Calculations on a free-standing 1.12 nm thick (10-10) film of MoP (P-6m2) (8 atomic layers, unlike faces with the top one P-terminated, with 9.7 O atoms/nm² adsorbed in an ordered layer on the top face, 300 K, current along [0001]) with PBEsol on rescaled r²SCAN geometries (remark: not checked against measurements) yield a ballistic conductance per unit width for a Fermi level shift of -0.2 eV of 7.75 G₀/nm, a ballistic conductance per unit width for a Fermi level shift of -0.1 eV of 7.52 G₀/nm, a ballistic conductance per unit width for a Fermi level shift of +0.1 eV of 7.28 G₀/nm and a ballistic conductance per unit width for a Fermi level shift of +0.2 eV of 6.88 G₀/nm.

Calculations on the reaction Si-CH3 + CH3OH → Si-OCH3 + CH4 of one molecule with one Si-CH3 bond in organosilica glass (SiCOH) with equimolar CH3 and Si (model composition Si₂₂C₂₂O₃₃H₆₆) (avg. over 3 typical bond sites) with rev-vdW-DF2 on r²SCAN+rVV10 geometries (remark: the same calculation in r2SCAN+rVV10 missed its lab check on reaction energies; the glass is a bond-switching model) yield an energy change on reaction (starting from the free gas and the empty glass, by-product lost to the gas phase, negative if energetically favoured) of -1.16 eV.

With PBEsol ΔSCF on r²SCAN+rVV10 geometries, we obtain for a Cl atom (bonded to Ti of the surface) of the adsorbed product of the step TaCl5 → TaCl4* + Cl* on clean TiN(100) surface (adsorption density 0.86 nm⁻²) (remark: not checked against measurements; the product may have lower forms) a ΔEB(Cl 2p3/2) + Φ(adsorbate-free surface), relative to the average over 5 Cl bonded to Ta in gaseous TaCl₅ of -5.17 eV.

Calculations on AlN (P63mc) with Tl on 2.78% of the Al sites (1.3×10²¹ cm⁻³) (periodic array of neutral dopants, at the undoped r2SCAN lattice, site symmetry 3m) with r²SCAN (remark: not checked against measurements) yield an average Tl nearest-neighbor distance of 2.153 angstrom, a shortest Tl nearest-neighbor distance of 2.146 angstrom, a max. Tl NN distance of 2.175 angstrom, a shift of Tl away from its nominal lattice site of 0.03 angstrom and an average distance from the original host atom to its nearest neighbors before substitution of 1.891 angstrom.

Calculations on a tin atom occupying a tellurium lattice site in zinc-blende ZnTe (charge state -2, free-carrier scattering neglected, defect concentration 1 × 10²⁰ cm⁻³) with PBEsol (partly with r²SCAN force constants) + T-matrix and Boltzmann transport (remark: the same calculation in r2SCAN missed its lab check on dopants that give free carriers; the defect's scattering is probably a little low; the change in the bonds probably reaches beyond the atoms calculated) yield a lattice thermal conductivity (T = 300 K, boundary mean free path Λb = 20 nm) of 2.30 W m-1 K-1, a lattice thermal conductivity (T = 300 K, boundary mean free path Λb = 100 nm) of 4.64 W m-1 K-1 and a lattice thermal conductivity (T = 300 K, boundary mean free path Λb = 1000 nm) of 9.56 W m-1 K-1.

Calculations on the gas-phase protolysis ScCp3 + CH3OH → Sc(CH3O)Cp2 + CpH with PBE0-D3(BJ)//ωB97X-D3(BJ) (remark: the same calculation in ωB97M-V missed its lab check on transition metals' reaction enthalpies) yield an enthalpy change of the reaction at 298 K of -42.2 kJ mol⁻¹.

With HSE06 ΔSCF on r²SCAN+rVV10 geometries, we obtain for a surface Ge atom (bonded to H and 3 Si; 2.0 Å below the adsorbate-free surface's top heavy atom) beside reacted SiH3(NiPr2) (split into C6H16ClNSi (with Cl from the slab, with no bond to the surface) and H (on Ge)) on (2×1)-reconstructed Si₀.₅Ge₀.₅(100) with each dimer atom capped by a single Cl (adsorption density 0.82 nm⁻²) (remark: its lab check passed, but had no case like this; one random arrangement of the alloy; a 3p hole stands in for the 3d one; other products may be lower) a BE(Ge 3d5/2) relative to E_vac of the surface prior to adsorption (single-line experimental calibration) of 35.22 eV and a Ge 3d5/2 CLS relative to the substrate component of 0.10 eV.

With HSE, we obtain for Si on Hf's site next to interstitial H in HfSiO4 (I41/amd) (in its lowest form at each charge) (remark: the supercell may bias an open shell's anisotropy; not checked against measurements) a ΔE_form at ε_vol = -1.5% (hydrostatic), q = +2, EF at VBM of -88 meV, a ΔE_form at ε_vol = +1.5% (hydrostatic), q = +2, EF at VBM of 62 meV, a change in defect formation energy at -2% biaxial strain in the (001) plane for charge state +2, with the Fermi level at the VBM of -571 meV, a change in defect formation energy at +2% biaxial strain in the (001) plane for charge state +2, with the Fermi level at the VBM of 399 meV, a formation enthalpy change of the defect in charge state +2 with uniaxial loading along [100] to -1% strain, preferred orientation, Fermi energy at the valence-band edge of -205 meV and a formation enthalpy change of the defect in charge state +2 with uniaxial loading along [100] to +1% strain, preferred orientation, Fermi energy at the valence-band edge of 21 meV.

With ωB97X-D3(BJ), we obtain for gaseous Ti(OMe)4(OMe2)⁻ (doublet, anion of: (dimethyl ether)tetramethoxotitanium) a Hirshfeld charge on Ti of 0.43 e, a lowest charge on any coordinated methoxy group from Hirshfeld population analysis of -0.39 e, a most positive Hirshfeld (stockholder) charge on a coordinated methoxy group of -0.36 e, a Hirshfeld charge of the dimethyl ether ligand of 0.06 e, a Hirshfeld spin population on the Ti atom of 0.89 and a minimum Hirshfeld spin on an individual OCH₃ fragment of 0.01.

With transition-state theory on HSE06-D3(BJ)//r²SCAN+rVV10, we obtain for the reaction CH3* + H* → CH2* + H2(g) (elimination from an adsorbed fragment; the group's H leaves with the other site's H, and its C atom bonds to that site) at two bonded surface atoms (In-CH3 and N-H) on otherwise clean InN(10-10) (1.61 nm² cell) (remark: not checked against measurements; other bonds change too) a log10 of k in 1/s for the activated step at a temperature of 400 °C of -14.8, a log10 of k in 1/s for the activated step at a temperature of 550 °C of -9.5 and a log10 of k in 1/s for the activated step at a temperature of 700 °C of -5.9.

Calculations on a gallium vacancy adjacent to a zinc atom occupying a gallium lattice site in hexagonal gallium mononitride (N↑ − N↓ equivalent to 2 μB at q = 0 and 3 μB at q = -1, higher-lying local minimum at q = 0) with HISS (remark: the same atoms are lower as another defect; may be a broken-symmetry spin state; the spin is unsure; this method missed its lab check) yield a trap level Et − Ev (0/−) of 1.60 eV and a trap depth Ec − Et (0/−) of 2.46 eV.

With DD-PBE0 on HSE06 geometries, we obtain for a hafnium atom occupying a germanium lattice site in α-quartz germanium(IV) oxide (P3₁21) (charge +1, spin 1/2, about C1 symmetry, nucleus: O with 1 Ge at 1.74 Å and 1 Hf at 1.90 Å, 3.05 Å from the atom with the most spin) an isotropic hyperfine parameter a for ¹⁷O of -5.88 MHz, a ¹⁷O dipolar hyperfine coupling T (A∥ = a_iso + 2T) of -6.74 MHz, a ¹⁷O quadrupolar coupling constant CQ of -4.44 MHz and a local spin population from Voronoi analysis of 0.038 electrons.

Calculations on a tantalum atom occupying a hafnium lattice site adjacent to a scandium atom occupying a hafnium lattice site in monoclinic hafnium(IV) oxide (P2₁/c) (charge +1, spin 1/2, about C1 symmetry, nucleus: O with 3 Hf at 2.04 to 2.18 Å, 2.72 Å from the atom with the most spin) with PBEsol on HSE06 geometries (remark: the sign means little, as η is near 1) yield a ¹⁷O quadrupolar coupling constant CQ of 1.14 MHz.

Calculations on the reaction Zr(CH3CH(CH2)CH3)Cp2Cl* → ZrCp2Cl* + CH3CH(CH2)CH3* on Al-terminated D023-ZrAl3(110) with harmonic transition-state theory on r²SCAN+rVV10//rev-vdW-DF2 (remark: the same calculation in rev-vdW-DF2 missed its lab check on barriers; the saddle is mainly another motion than the bond's breaking) yield a log10(kf/s⁻¹) at 200 °C of 6.2, a log10(kf/s⁻¹) at 300 °C of 7.2, a log10(kf/s⁻¹) at 400 °C of 8.0 and a log10 of the reverse rate constant in s⁻¹ at 300 °C, per site at unit coverages of 0.5.

With RPBE//r²SCAN+rVV10, we obtain for the reaction O-H* + InMe2(dmp) → O-InMe(dmp)* + CH4 (first ligand exchange; dmp = 3-dimethylaminopropyl) on (101) surface of α-cristobalite SiO₂ with 4.9 Q³ silanols per nm² (1.63 nm² surface cell) (remark: r2SCAN+rVV10 missed its lab check on barriers; includes a rearrangement after desorption) an overall energy barrier including desorption (largest rise from any state to a subsequent one) of 0.96 eV.

Calculations on the etch step (*Si)Si(OH)3 + H2O(g) + H2O(g) → *SiH + H2O(g) + Si(OH)4(g) (H2O breaking the last Si-Si back bond, with a second H2O as the proton's relay; once the site has reacted with 2 H2O) on Si(110), with one H on each top Si atom (1.25 nm² cell) with r²SCAN+rVV10 (remark: the relay never takes the proton) yield a ZPE(TS) − ZPE(adsorbed reactant) of 0.00 eV and a ZPE correction to the transition-state energy relative to the separated reactants of 0.20 eV.

With DD-r²SCAN, we obtain for a tellurium atom occupying an oxygen lattice site in corundum (aluminum(III) oxide) (N↑ − N↓ equivalent to 1 μB at q = +3 and 0 μB at q = +2, higher-lying local minimum at q = +3) (remark: one charge is never the lowest (negative U)) a ΔQ in the one-dimensional configuration coordinate diagram (+3/+2) of 2.43 amu^½ Å and a maximum ionic displacement between the +3 and +2 charge states of 0.17 angstrom.

With HSE, we obtain for interstitial Cl in amorphous In-Ga-Zn-O with an In:Ga:Zn atomic ratio of 3:2:1 (at a site where it is a chloride anion at net charge -1, Cl bound to In neighbors at 2.60 and 2.69 Å, electron chemical potential at the CBM, μ_Cl = ½μ(Cl₂)) (remark: a learned potential made the glass; not checked against measurements; one site in one model; includes a lasting rearrangement of the glass) an E^f (q = -1) of -0.97 eV.

With r²SCAN, we obtain for the F-43m AlSb host with magnesium incorporated at 3.12% of the aluminum lattice positions (5.4×10²⁰ cm⁻³) (without spin-orbit coupling, r2SCAN+rVV10 cell size and shape kept as before doping, periodically spaced neutral dopants) (remark: the same calculation in HSE06 missed its lab check) a calculated band-gap change ΔEg for jellium hole doping of the pure host to the same carrier concentration of 0.017 eV, an optical mass m_opt with the acceptors replaced by host atoms and jellium at the same hole count of 0.419 mₑ and an unscreened plasma energy Ep of the host crystal with the same hole density compensated by jellium instead of dopant ions of 1.33 eV.

Calculations on potassium diffusion by exchange with a vacancy in hafnium diboride (HfB₂) (P6/mmm) (Hf sublattice, paired with V_Hf, rich limits at the elemental references or the onset of spontaneous vacancy formation, other compounds not considered) with r²SCAN (remark: this method missed its lab check; may not be converged with the cell's size; diffusion in real samples may be far faster) yield an activation energy for diffusion including vacancy formation in the hafnium-rich limit of 10.60 eV and an activation energy for diffusion including vacancy formation in the boron-rich limit of 7.39 eV.

Calculations on an O atom (bonded to 2 Ga and 1 Zn; 3.50 Å from the defect) at interstitial H (charge +1; as a hydroxyl; nearest metals Ga at 2.3 Å, Zn at 2.3 Å, Ga at 2.4 Å, Ga at 2.5 Å and In at 2.8 Å) in amorphous In-Ga-Zn oxide (In:Ga:Zn = 1:4:1) with r²SCAN (remark: such values missed their lab check; a learned potential made the glass) yield a ¹⁷O quadrupolar coupling constant C_Q of 5.07 MHz and an EFG tensor asymmetry of 0.50.

Calculations on N absorbed interstitially just beneath the Ti₅Si₃(0001) surface with Si/Ti termination (nitrogen overlayer of 10.4 atoms/nm² (5 per cell), most loosely bound atom at its most stable interstitial site within a depth of 2.15 Å, others left adsorbed) with rev-vdW-DF2 (remark: metastable, as a structure with one of the layer's atoms under the surface lies lower) yield a max. host atom displacement (combined effect of all N in the cell) of 0.94 angstrom and a total strain energy of the substrate in the simulation cell, arising from all its N atoms of 2.06 eV.

Calculations on zinc blende Al0.67Sc0.33N with Hf on 4.17% of the cation sites and C on 4.17% of the anion sites (stress-free, one quasi-random Al30Sc16Hf2C2N46 cell) with r²SCAN+rVV10 (remark: not checked against measurements) yield an E − Ewz of 127.1 meV per formula unit.

With r²SCAN, we obtain for Zn₂SnO₄ (P₄₁₂₂) with 12.5% Zr substitution for Zn (3.1×10²¹ cm⁻³) (neutral dopant in a periodic supercell, site coordinated by 4 O, undoped r2SCAN lattice parameters, site symmetry 1, without SOC) (remark: not checked against measurements; the host is distorted throughout the cell; another form is close in energy, and other methods may prefer it; one dopant per cell can't show mixed charge states) a number of itinerant carriers in the host bands per dopant of 0.00.